compound & space group & system & theory & remark & result \\
\hline
hydrogen-passivated silicon (110) surface outside the reaction site & - & reaction SiH2Cl2(g) → SiHCl2* + H* (dissociative adsorption) at two top atoms that face each other across a trough (bare Si and bare Si), 1.25 nm² supercell & HSE06-D3(BJ)//r2SCAN+rVV10 & not checked against measurements & energy of adsorption before reaction, with negative values for bound states -0.46 eV; energy of the product relative to the separated reactants -2.54 eV \\
reaction Al(N(CH3)2)3* → Al(N(CH3)2)2* + N(CH3)2* on Al-terminated RuAl(100) precovered with 1.9 (EtCp) per nm² & - & supercell area of 1.61 nm² & RPBE//rev-vdW-DF2 & the layer rearranges into a higher form than its reference, and a lower one may exist; the layer has a lower arrangement that the search missed; the search may have missed a lower arrangement of the layer; the reactant is unbound in this method, so this means little & E$_{TS}$ − E$_{IS}$, with the adsorbed reactant as initial state 0.67 eV \\
α-cristobalite SiO2(101) with 4.9 single silanols per nm² & - & reaction O-In(acac)2* + H2O → O-In(OH)(acac)* + Hacac (co-reactant's ligand exchange; following O-H* + In(acac)3 → O-In(acac)2* + Hacac; the grafted In is bonded to one O and one OH of the surface), 1.63 nm² cell & r2SCAN+rVV10 & - & highest occupied level of the slab relative to the vacuum level before the reaction -6.12 eV; energy of the slab's lowest unoccupied state relative to the vacuum level before reaction -2.42 eV; outward dipole change Δμ per cell (TS − initial surface) 0.44 e Å; Hirshfeld net atomic charge of the reacting indium in the activated complex 0.66 e \\
amorphous oxide of In and Ga in the atomic ratio 1:5 & - & O atom (neighbours Ga at 1.84 Å (which has 4 O), Ga at 1.89 Å (4 O), Ga at 1.95 Å (5 O); 2.71 Å from the defect) at an O vacancy (charge 0; the missing O was bonded to 3 Ga; nearest metals Ga at 1.5 Å, Ga at 1.8 Å, Ga at 2.4 Å, Ga at 2.9 Å and In at 3.6 Å), 1 eV smearing, energy calibration from the experimental ZnO peak position & LAK with a full core hole on r2SCAN geometries & not checked against measurements; a learned potential made the glass & peak photoabsorption cross section in the single-peaked O K-edge spectrum 1.58 Mb \\
AlN(0001) surface with NH$_2$ on 75 % of the outermost Al atoms and NH$_3$ on the remaining 25 % & - & recoil ejection of NH3 from the surface, individual trajectory after a 2.618 eV surface-normal kick toward the vacuum on NH$_3$ as a whole, linked to the slab by 1 N–Al bond, its N located 0.61 Å below the uppermost atom, 1.00 nm² cell at 0 K & r2SCAN molecular dynamics & may be off, as the trajectory didn't conserve energy well & out-of-plane translational kinetic energy of the NH$_3$ group at time 154.3 fs 0.16 eV \\
cleavage of CH$_3$OH* into CH$_2$OH* and H* on the (10$\bar{1}$5) face of ruthenium predosed with 2.4 Me-amd per square nanometre & - & 1.69 nm² cell, Me-amd: N,N'-dimethylacetamidinate & rev-vdW-DF2 & this method missed its lab check on clean surfaces' barriers & E$_{TS}$ − E$_{IS}$, with the adsorbed reactant as initial state 0.61 eV; activation energy of the reverse reaction from the separately adsorbed products 0.82 eV \\
alpha-Al$_2$O$_3$ & #167 & Ge$_{Al}$-O$_{i}$ pair, minimum-energy configuration at every charge state & r²SCAN & the pair may not be bound; not checked against measurements & lowest principal value of the force dipole tensor at defect charge q = +1, Fermi level at the top of the valence band (positive when it dilates the crystal) 11.0 eV; middle of the three eigenvalues of the elastic dipole P, charge state q = +1, Fermi level pinned at the VBM, P > 0 for expansion 15.1 eV; highest elastic dipole principal value for the defect with charge +1, Fermi level at the top of the valence band (expansion positive) 20.2 eV \\
Ti(0001) at a terrace loading of 0.8 I/nm² & - & etch step *TiI3 + *I → TiI4(g) (the Ti is an adatom, and takes I from the terrace), 1.19 nm² supercell & transition-state theory on rev-vdW-DF2//r2SCAN+rVV10 & not checked against measurements; its electronic state is in doubt; r2SCAN+rVV10's magnetism here may be an artefact; the products lie above the transition state & log10(k [s⁻¹]) of the activated step at 25 °C 5.5; log10(k [s⁻¹]) of the activated step at 250 °C 8.5; log10(k [s⁻¹]) of the activated step at 600 °C 10.1 \\
amorphous Si$_2$N$_2$O surface carrying 1.7 × 10¹⁴ NH$_2$, 3.4 × 10¹⁴ OH and 3.4 × 10¹⁴ NH per cm² & - & band of the Si-O stretch of OH bonded to Si (the higher in wavenumber of 2 such; 3 modes per cell), 1.2 nm² surface cell & rev-vdW-DF2 & not checked against measurements; one small patch, and a learned potential made the glass & I$_{IR}$ per cell (E ⊥ surface) 140 km/mol \\
PdSi & Pnma & free-standing 0.57 nm diameter [010] nanowire, 6 atoms per repeat, as Pd3Si3 & PBEsol on rescaled r2SCAN geometries & - & broadened density of states at the Fermi level (E$_F$ in the band gap) 0.506 states/(eV atom) \\
interstitial Rh in amorphous AlN & - & charge +2, Fermi level at the gap centre, ⟨lowest-energy site⟩ averaged over the simulation cells & r²SCAN & not checked against measurements; a learned potential made the glass; charge or spin leaves the guest in some cells & formation energy in the Rh-rich limit (bulk Rh reference) 3.47 eV; insertion energy relative to an isolated Rh atom -1.94 eV \\
fluorinated m-HfO$_2$(001) with 7.6 bridging F nm⁻², plus 0.9 nm⁻² O → 2 F replacements & - & recoil ejection of HfF from the surface, HfF kicked collectively along the outward normal, 3 Hf–O + 3 Hf–F bonds to the surface, Hf depth 1.70 Å below the top atom, cell area 1.06 nm², 0 K & r²SCAN & not checked against measurements & frozen-geometry removal energy E$_{rem}$ of neutral HfF 20.93 eV \\
polar orthorhombic (Pca21) Hf0.5Zr0.5O2 with S on 1.56% of the anion sites & - & stress-free, one quasi-random Hf16Zr16O63S cell, single domain, axis 1 the long one and 3 along the polarization as counted from fluorite & r²SCAN & not checked against measurements & d33 piezoelectric coefficient -2.1 pm/V; d31 piezoelectric coefficient -3.6 pm/V; d32 piezoelectric coefficient -2.4 pm/V; d15 piezoelectric coefficient -3.5 pm/V; d24 piezoelectric coefficient 8.1 pm/V; d33,f (clamped film, along c) -3.87 pm/V \\
Pt & #225 & under uniaxial tension along [111], all other stress components relaxed & r²SCAN & a lower, probably false magnetic state was set aside; sensitive to the electronic smearing; past the first instability in r2SCAN & σ$_{true}$ at 20% tensile strain 22.4 GPa; σ$_{true}$ at 22.5% tensile strain 22.7 GPa; σ$_{true}$ at 25% tensile strain 22.8 GPa; σ$_{true}$ at 27.5% tensile strain 22.5 GPa; σ$_{true}$ at 30% tensile strain 22.1 GPa \\
perovskite superlattice with SrTiO$_3$ and LaScO$_3$ layered parallel to the (001) plane & - & period of 1 and 1 cation planes, no applied stress, Pc, pseudocubic lattice vectors with a ≤ b, single domain, 0 K, clamped cell & LDA & the same calculation in r2SCAN+rVV10 missed its lab check; the cell is polar, so this may be a frozen ferroelectric's response; omits the quantum motion that keeps real SrTiO3 non-polar & mean out-of-plane relative permittivity over a field sweep of ±1 MV cm⁻¹ 37.4; induced polarisation at 1 MV/cm normal to the layers, in the stiffer sense 3.21 μC/cm²; energy density stored at 1 MV/cm normal to the layers, in the stiffer sense 1.59 J/cm³; ΔP(1 MV/cm) normal to the layers, softer sense 3.23 μC/cm²; energy density stored under 1 MV/cm along the superlattice normal, softer sense 1.62 J/cm³ \\
β-Si3N4(0001) with 6.0 NH2 and 6.0 NH per nm² & - & reaction NH2* + aniline → NHPh* + NH3 (surface group's replacement), 1.50 nm² cell & rev-vdW-DF2//r2SCAN+rVV10 & not checked against measurements & energy change on reactant adsorption (adsorbed minus separated) -0.52 eV; E(separated products) − E(separated reactants) 0.21 eV; ΔE from infinitely separated reactants to infinitely separated products for the best of the sites tested -0.25 eV; ΔE$_{rxn}$ from separated reactants to products still adsorbed on the surface 0.00 eV; ΔE$_{des}$ (gaseous product) 0.21 eV \\
TiSi$_2$(001) (Strukturbericht C54, clean surface) & - & Ti atom (bonded to 4 F, and to 2 Si of the surface) of intact adsorbed TiF4, areal coverage of 0.64 per square nanometer & r2SCAN+rVV10 & the thin slab distorts; the surface is metastable, as it has a lower form & shortest Ti–F bond 1.80 Å; d$_{max}$(Ti–F) 2.02 Å; d(Ti–Si_surf) 2.64 Å; vertical position with respect to the top non-H surface atom prior to adsorption 2.1 Å \\
elementary step chd* → cyclo[CH$_2$CHCHCHCHCH]* + H* on Mo(110) with coadsorbed CO at 10.7 per nm² & - & 1.12 nm² cell, chd: 1,3-cyclohexadiene & rev-vdW-DF2 & - & r(C···H) of the scissile bond in the transition structure 1.66 Å; abs(ν$_{imag}$) at the TS, rigid slab 647 cm⁻¹; net atomic Bader charges summed over the adsorbate in the transition state -0.57 e; ZPE difference between transition state and initial state -0.11 eV \\
splitting of chemisorbed CH$_3$CH(CH$_3$)CH$_3$ into adsorbed CH$_3$C(CH$_3$)CH$_3$ and a hydrogen adatom on Al-terminated NiAl(100) & - & - & rev-vdW-DF2 & not checked against measurements & ΔE$_{rxn}$ (species adsorbed separately) -0.43 eV \\
fluorinated monoclinic ZrO2(001), with 7.5 bridging F per nm² & - & etch step HCl(g) → Cl (on 1 Zr) + H (on 1 O) (HCl splitting its H-Cl bond, starting over Zr and O), 1.07 nm² cell & RPBE//r2SCAN+rVV10 & not checked against measurements & energy change on adsorption of the intact reactant (negative if bound) -0.05 eV; E(product) − E(separated reactants) -0.47 eV \\
ordered Hf$_{0.5}$Zr$_{0.5}$O$_2$ & #7 & W$_{Hf}$-H$_{i}$ pair, polar orthorhombic phase, Hf and Zr in alternate (001) planes, charge -1, spin 1, about C1 symmetry, nucleus: O with 2 Zr at 2.01 to 2.14 Å, 1 W at 2.05 Å and 1 H at 2.30 Å, 2.05 Å from the atom with the most spin & r2SCAN on HSE06 geometries & the sign means little, as η is near 1 & ¹⁷O quadrupolar coupling constant C$_Q$ 2.28 MHz \\
interstitial H near the Al$_2$O$_3$/In-terminated InAs(001) interface & - & 2.0 Å into the InAs from interface 2, the lower cation-terminated (001) face of InAs against Al2O3, bonded to 1 As at charge +1, bonded to 1 In at charge -1 & HISS & one site in one model; a metastable level in HSE06; the same calculation in HSE06 missed its lab check & (0/-1) charge transition level above the VBM of InAs 0.51 eV \\
bare Rh(111) & - & surface Rh atom (bonded to 9 Rh, and to Co of the adsorbate; level with the adsorbate-free surface's top heavy atom) beside intact adsorbed CoCp2, coverage 1.01 per nm² & r2SCAN on r2SCAN+rVV10 geometries & partly dissociated, with a bond stretched by over 18%; includes a rearrangement of the slab & Bader effective charge of rhodium in the ground state -0.13 e; final-state partial charge on Rh from Bader analysis, including the charge of the core hole -0.24 e; local spin moment m$_s$(Rh) in the ground state -0.11 μ_B; local spin moment m$_s$(Rh) with the core hole present -0.04 μ_B \\
oxidation of the Si-Si bond in the SiH$_3$-SiH$_3$ cluster (a model for silicon) by the HO$_2$⁻ anion in aqueous medium & - & multi-step oxidation in 1 M etchant, no added explicit water molecules & r2SCAN-D4/SMD//B3LYP-D4 & this method missed its lab check; the change with temperature is unreliable; with so few waters the barrier may be far off & decadic logarithm of the Eyring–Polanyi rate per bond in s⁻¹ at 80 °C with etchant at 1 mol dm⁻³ 7.7 \\
C interstitial near the nitrided SiO$_2$/4H-SiC interface on the polar (0001) and (000-1) faces & - & 5.9 Å into the 4H-SiC from interface 1, the Si face, (0001), of 4H-SiC against nitrided SiO2, bonded to 1 C + 2 Si at charge +2, bonded to 1 C + 3 Si at charge -2 & r²SCAN & one site in one model; its rebonding leaves an atom further out short of a bond; the same calculation in HSE06 missed its lab check & 0/-1 trap level above the valence band edge of 4H-SiC 2.12 eV; -1/-2 trap level above the valence band edge of 4H-SiC 2.16 eV \\
4H-SiC & - & Ga$_{Si}$-Si$_{C}$ pair, minimum-energy configuration at every charge state & HSE & the pair may not be bound; not checked against measurements & lowest principal value of the force dipole tensor at defect charge q = -1, Fermi level at the top of the valence band (positive when it dilates the crystal) 25.1 eV; middle of the three eigenvalues of the elastic dipole P, charge state q = -1, Fermi level pinned at the VBM, P > 0 for expansion 27.4 eV; highest elastic dipole principal value for the defect with charge -1, Fermi level at the top of the valence band (expansion positive) 31.7 eV \\
cristobalite-like GeSe$_2$ & #122 & Ir$_{Ge}$ defect & HSE & spin-orbit coupling matters here, and is left out; less sure for a partly filled d or f shell; the host's gap may be too narrow & E(+/0) - E$_{VBM}$ 0.61 eV; E$_{CBM}$ - E(+/0) 1.83 eV; E(0/−) - E$_{VBM}$ 1.18 eV; E$_{CBM}$ - E(0/−) 1.26 eV \\
bare GaAs(110) & - & O atom (bonded to 3 Ga of the surface) of reacted N2O (split into N2 (with no bond to the surface) and O (on Ga)), coverage 0.74 per nm² & r2SCAN+rVV10 & other products may be lower & min. O-Ga bond length (to surface) 1.89 Å; longest O–Ga bond length to the surface 2.01 Å; vertical position with respect to the top non-H surface atom prior to adsorption -0.9 Å \\
aqueous cleavage of the Si-N bond of Si(NH$_2$)(OH)$_2$-NH$_2$ (a cluster model of silicon nitride) by the HO$_2$⁻ anion with its O-O bond intact & - & +3 explicit H2O, 1 M etchant, associative route, 2nd alternative to the lowest route found & LC-ωPBE-D3(BJ)/SMD//B3LYP-D4 & this method missed its lab check; ωB97M-V's Si-N barriers are far below those from measured etch rates & overall free-energy barrier ΔG‡ (25 °C, largest climb from the reactants or any earlier minimum) 49.9 kJ/mol \\
InGaZnO$_4$ & #10 & Sn$_{In}$-W$_{In}$ pair, ordered cation sublattice, on the In site of 6 O neighbours (2.19 Å mean bond length) and the In site of 6 O neighbours (2.19 Å mean bond length), net spin 1 μB at +3, 2 μB at +2, in a metastable state at +2 & DD-r2SCAN + one-dimensional multiphonon theory with HSE06 coupling & the pair isn't bound at some charges; the carrier changes its orbital on the way; from an extrapolated curve; near or past the s-wave limit, so it only shows fast capture; such values missed their lab check badly, and real capture can be far faster & direct MPE electron capture cross section at 300 K (initial charge +3) 2.8e-13 cm² \\
H interstitial near the Si(001) interface with Si$_4$O$_5$N$_2$ & - & depth 1.3 Å in Si (interface 1), bonded to 1 N in charge state +1 and to 1 Si in charge state -1 & HISS & one site in one model; its rebonding leaves an atom further out short of a bond; its depth differs with its charge; the same calculation in HSE06 missed its lab check & U_eff = E(q+1) + E(q−1) − 2E(q) at q = 0 -0.72 eV \\
W & #229 & vanadium substitutional paired with the vacancy, at the global minimum of its migration energy profile & GGA-PBEsol & a rival form or path lies close; this method missed its lab check & lowest principal value of the force dipole tensor (positive when it dilates the crystal) -16.3 eV; median of the three elastic dipole tensor eigenvalues (positive when the crystal tends to expand) -16.2 eV; maximum eigenvalue of the elastic dipole tensor P$_{ij}$ (positive = expansive) -15.8 eV \\